DFT results

At the DFT-PBEsol level, a thin film exposing the (001) face of NbGe (approximately 10 Å thick, with Mn on the outermost Nb sites) shows a calculated energy gap of 0.0 eV.
At the r²SCAN+rVV10 level, a neutral In vacancy (site 1 of 2) in Sc$_3$In$_2$Al$_3$N$_8$ (P3m1) (pure-element reservoirs, 48-atom supercell) shows an E$_f$ of 6.3 eV.
According to HISS, Mg$_3$La$_3$Ir$_2$Au(10$\bar{1}$0) (P$\bar{6}$2m) (6.5 Å thick film) (remark: doubtful: it includes the strain energy of another functional's geometry) has a surface energy of 1.0 J/m².
At the DFT-HSE06 level, ZrPt$_6$Zn$_5$(010) (Cmmm) (12.0 Å thick film) shows an electron work function of 4.6 eV.